With r2SCAN+rVV10, we obtain for orthorhombic scandium palladium silicide ScPdSi (space group Pnma) (face: (2 1 0)) a surface energy of the most stable (210) termination of 1.79 J m-2.
With HSEsol, we obtain for tetragonal strontium magnesium zinc telluride SrMg<sub>3</sub>Zn<sub>12</sub>Te<sub>16</sub> (space group I-4m2) a volume of 30.0 Å³ per atom.
Calculations on tetragonal samarium niobium silicide SmNbSi (space group P4/nmm) with DFT (r2SCAN) yield a formation energy per atom of -0.68 eV per atom.
With DFT (r2SCAN), we obtain for rhombohedral intermetallic Mg<sub>3</sub>HfCu<sub>8</sub> (space group R3m) a shear modulus G of 51 GPa and an E-modulus of 134 GPa.
Calculations on monoclinic magnesium ruthenium oxide MgRuO<sub>4</sub> (space group P2<sub>1</sub>/c) with DFT (r2SCAN) yield a formation energy per atom of -1.58 eV per atom.
With the study of adsorption in HSE06 (starting from r2SCAN's structures), we obtain for tetragonal molybdenum boride Mo<sub>5</sub>B<sub>3</sub>(001) (space group I4/mcm) a HSE06 adsorption energy of H of -0.651 eV.
With DFT (r2SCAN), we obtain for beta-Cu<sub>2</sub>V<sub>2</sub>O<sub>7</sub>(011) (space group C2/c) an E<sub>vac</sub> − E<sub>VBM</sub> of 7.70 eV.
With r2SCAN+rVV10, we obtain for eta2-CuAl(40-1) an E<sub>vac</sub> − E<sub>F</sub> of 4.48 eV.
Calculations on the (100) surface of NbMo2O6 (space group P42/mnm) with DFT-PBEsol yield a surface energy σ of 1.29 J m-2.
With r2SCAN+rVV10, we obtain for orthorhombic lanthanum indium telluride La<sub>2</sub>InTe (space group Cmcm) a volume of 33.3 Å³ per atom.
With DFT (r2SCAN), we obtain for Sr8Cr7MoO32 (space group P1) a density of 4.00 g/cm3, a formation energy with respect to competing phases of 8 meV per atom and a cohesive energy per atom of 5.39 eV per atom.
Calculations on cubic K<sub>3</sub>AsS<sub>3</sub> (space group P2<sub>1</sub>3) with DFT (r2SCAN) yield a magnetic moment of 0.00 Bohr magnetons per atom.
With r2SCAN+rVV10, we obtain for tetragonal rutile SnO<sub>2</sub> a magnetic moment of 0.00 Bohr magnetons per atom.
Calculations on orthorhombic intermetallic Hf<sub>4</sub>Mn<sub>2</sub>In<sub>5</sub> (space group Pbam) with DFT (r2SCAN) yield a volume of 20.5 Å³ per atom.
Calculations on monoclinic silver chromium vanadium fluoride Ag<sub>11</sub>CrV<sub>12</sub>F<sub>72</sub> (space group C2/m) with DFT (r2SCAN) yield a formation energy per atom of -2.60 eV per atom.
With r2SCAN+U, we obtain for triclinic copper nickel tantalum oxide CuNi<sub>7</sub>Ta<sub>16</sub>O<sub>48</sub> (space group P-1) a shear modulus G of 91 GPa and an E-modulus of 237 GPa.
With DFT (r2SCAN), we obtain for orthorhombic intermetallic La<sub>3</sub>Pd<sub>4</sub>Ga<sub>4</sub> (space group Immm) a DFT-r2SCAN adsorption energy of atomic oxygen of -2.17 eV.
With r2SCAN+rVV10, we obtain for scheelite LuVO<sub>4</sub> a density of 7.16 g/cm3, a formation energy with respect to competing phases of -192 meV per atom and a cohesive energy per atom of 6.77 eV per atom. Measurements on LuVO4 (zircon type, I41/amd) find a density of 6.23 g/cm³.
With the study of doping limits (r2SCAN, against HSE06's band edges), we obtain for orthorhombic barium cadmium oxide BaCdO<sub>2</sub> (space group Pnma) an upper limit of the Fermi level under n-type doping, measured down from the CBM of -0.61 eV and a p-type doping limit relative to the valence band maximum of 0.41 eV.
Calculations on rhombohedral magnesium scandium aluminum oxide MgScAlO<sub>4</sub>(11-20) (space group R3m) with r2SCAN+rVV10 yield a surface energy σ of 1.60 J m-2.
With DFT (r2SCAN), we obtain for trigonal Zr<sub>3</sub>C<sub>2</sub>H (space group P-3m1) a formation energy per atom of -0.84 eV per atom.
With DFT (r2SCAN), we obtain for CdZn23Ga24O24N24 (space group Cm) a computed energy gap of 0.72 eV.
With r2SCAN+rVV10, we obtain for orthorhombic magnesium cadmium zinc sulfide Mg<sub>2</sub>CdZnS<sub>4</sub>(010) (space group Pmn2<sub>1</sub>) a surface energy σ of 0.58 J m-2.
With r2SCAN+rVV10, we obtain for orthorhombic lanthanum gallium silicide La<sub>2</sub>Ga<sub>2</sub>Si (space group Cmcm) a shear modulus G of 47 GPa and an E-modulus of 115 GPa.
With DFT (r2SCAN), we obtain for Be2Si2SbP3 (space group C2) a magnetic moment of 0.00 Bohr magnetons per atom.
Calculations on tetragonal strontium rhodium antimonide SrRh<sub>4</sub>Sb<sub>2</sub> (space group P4<sub>2</sub>/mnm) with DFT (r2SCAN) yield a volume of 19.0 Å³ per atom.
With HSE06+D3, we obtain for monoclinic Cu<sub>2</sub>ZnSiTe<sub>2</sub>Se<sub>2</sub> (space group C2) a formation energy per atom of -0.36 eV per atom.
With DFT (r2SCAN), we obtain for ThCr2Si2-type LaPd<sub>2</sub>As<sub>2</sub>(102) (remark: perhaps lowered by a distortion) a surface energy σ of 0.84 J m-2.
With r2SCAN+rVV10, we obtain for trigonal calcium cadmium antimonide CaCd<sub>2</sub>Sb<sub>2</sub> (space group P-3m1) a shear modulus G of 23 GPa and an E-modulus of 60 GPa.
With DFT (r2SCAN), we obtain for orthorhombic ZrSbSe (space group Immm) a shear modulus G of 51 GPa and an E-modulus of 127 GPa.
Calculations on Ba3V2O7 (space group I4/mmm) with hybrid DFT (HSE06) yield a volume of 13.9 Å³ per atom.
Calculations on the (110) surface of BaIrAs (space group P213) with r2SCAN+rVV10 yield a surface energy σ of 1.06 J m-2.